{"compound": "trigonal MgAs2O6", "space_group": "P-31m", "method": "r2SCAN", "atomic volume [A^3/atom]": 10.0}